{"formula": "3C-carborundum", "sg": "F-43m, #216", "xc": "r2SCAN", "remark": "signs depend on the cell's orientation", "piezo coefficient d14 [pC/N]": -0.4}